* PtMnS4 (P2/m): GGA-PBEsol (remark: not the ground state) net moment 0.49 μB per atom